DFT (r2SCAN) gives Mg12InGa6 (R-3, #148) a mean Bader basin volume (Mg) of 8.6 Å³, a mean Bader basin volume (In) of 55.5 Å³ and a mean Bader basin volume (Ga) of 37.0 Å³.